First-principles data

When the reaction Mo((CH3)3CN)2(N(CH3)2)2* → Mo((CH3)3CN)(N(CH3)2)2* + (CH3)3CN* on Mo(321) precovered with 3.0 N(CH3)2 per nm² (A = 1.67 nm²) is calculated with harmonic transition-state theory on r2SCAN+rVV10//rev-vdW-DF2 (remark: the same calculation in rev-vdW-DF2 missed its lab check on clean surfaces' barriers; the saddle has no imaginary mode on a rigid slab; any barrier to entering the layer is left out; may be too fast, as any rise to the separated fragments isn't counted), the log10 of the probability of reaction per impinging gas molecule at 300 °C, provided the layer does not block it is -14.1.

We ran harmonic transition-state theory on optB88-vdW//rev-vdW-DF2 on N<sub>2</sub>H<sub>4</sub>(ads) → NH<sub>2</sub>NH(ads) + H(ads) on Ru(10-15) with 1.2 nm⁻² of preadsorbed 2,4-dimethylpentadienyl (1.69 nm² cell, dmpd: 2,4-dimethylpentadienyl) (remark: the same calculation in rev-vdW-DF2 missed its lab check on clean surfaces' barriers; any barrier to entering the layer is left out) and found that its log10 of the probability of reaction per impinging gas molecule at 300 °C, provided the layer does not block it is 0.0.